compound; symmetry; system; functional; remark; result; expt.
PtYSb; No. 216; (110)-oriented surface, slab thickness = 9.2 Å; PET-MAD-S 1.6 (machine-learned potential); -; surface energy 1.19 J/m²; -
YTeF; R-3m; (11-20) surface, 6.1 Å film; DFT-PBEsol; -; surface energy 0.57 J/m²; -
ordered Zr₀.₅Ti₀.₅Si; No. 11; -; MACE-MPA-0 (machine-learned potential); -; volume 16.3 Å³ per atom; -
Al₃Co₂; No. 12; -; DFT-PBEsol; -; "lattice constant a 8.588 Å; lattice constant b 2.737 Å; lattice constant c 6.474 Å; density 5.033 g/cm³; mean distance to the nearest neighbour 2.382 Å; β of the conventional cell 120.4 °"; -
TiTaSi₂; -; (100) thin film, approximately 10 Å thick, indexed in the unit cell of the ordered structure; DFT (r2SCAN); -; density of states within about 0.2 eV of the Fermi level 0.586 states/eV per atom; -
Al12P9Sb2As; Cm; -; SevenNet-0 (machine-learned potential); -; formation energy -0.53 eV per atom; -
Si₂N₂O; No. 36; (010)-oriented surface, slab thickness = 5.5 Å; RPBE; -; calculated smallest direct gap 2.921 eV; -
VReSe3S; -; sheet; DFT-PBE; -; energy of mixing from VReS4 and VReSe4 as such sheets 1.775 meV/atom; -
SnGe₂C₃; No. 9; point defect B_{C} (site 2 of 3), 1 out of 18; DFT-PBEsol; -; "calculated widest gap near the Fermi level 1.216 eV; calculated gap between filled and empty levels 0.000 eV"; -
Ni6GeSi; P4/mmm; neutral Ge-on-Ni antisite (next to 8 Ni and 4 Si), 32-atom cell, from the pure elements; SevenNet-l3i5 (machine-learned potential); -; formation energy 0.57 eV; -
FeB-type LaSi; -; (010)-oriented surface, slab thickness = 5.9 Å; DFT-PBE; -; work function 3.04 eV; -
Ni₂Co₃Ru; No. 156; -; PET-OMat-S (machine-learned potential); -; volume 11.5 Å³ per atom; -
body-centered cubic K; -; (111)-oriented surface, slab thickness = 9.0 Å; DFT-PBEsol; -; work function 2.17 eV; K (Im-3m): work function 2.3 eV (approximate)
zinc-blende TiC; -; point defect Tiᵢ⁰, 54-atom supercell; DFT (r2SCAN); -; largest spin moment on one atom 0.416 μB; -
SnCd2Se2Te; P3m1; (11-20) surface, 8.4 Å film; DFT-PBE; -; calculated smallest direct gap 0.389 eV; -
calcite-type InBO₃; -; point defect V_{In}⁰, 40-site supercell, all Δμ = 0 relative to the elemental phases; DFT (LDA); doubtful: it includes the strain energy of another functional's geometry; formation energy 10.21 eV; -
ordered GaAs₀.₅Sb₀.₅; No. 25; point defect Asᵢ⁰, 24-atom supercell; DFT-PBE; -; calculated gap between filled and empty levels 0.000 eV; -
ordered GaAs₀.₈Sb₀.₂; No. 8; (010)-oriented surface, slab thickness = 6.2 Å; DFT-PBE; -; "mean distance to the nearest neighbour 2.507 Å; distance between the film's outermost nuclei 4.902 Å; shortest distance between two atoms 2.467 Å"; -
ferroelectric NaNO₂; -; point defect C_{O}, 1 out of 16; DFT (LDA); doubtful: it includes the strain energy of another functional's geometry; substitution energy 3.74 eV; -
AlSc₅N₆; No. 12; (100)-oriented surface, slab thickness = 19.9 Å; DFT-PBEsol; -; work function 3.39 eV; -
L10 GaMn; -; (110)-oriented surface, slab thickness = 7.6 Å; DFT-PBEsol; -; "density of states within about 0.2 eV of the Fermi level 0.753 states/eV per atom; spin polarisation near the Fermi level 7.83 %; largest spin moment on one atom 2.818 μB"; -
Fe2Pt3Ni; P2/m; (001) surface, 13.2 Å film; WC; -; magnetic moment 1.32 μB per atom; -
AlBNAs; No. 1; point defect V_{N}⁰, 36-site supercell, all Δμ = 0 relative to the elemental phases; DFT (r2SCAN); doubtful: it includes the strain energy of another functional's geometry; formation energy 3.42 eV; -
CoRuSi₂; No. 4; (001)-oriented surface, slab thickness = 9.1 Å; DFT (r2SCAN); doubtful: it includes the strain energy of another functional's geometry; surface energy 2.17 J/m²; -